Formula  Space group  Theory  γ (r2SCAN) [mJ/(mol K²)]
Nb2Te  P4/nmm, #129  r²SCAN with the coupling to phonons  13.64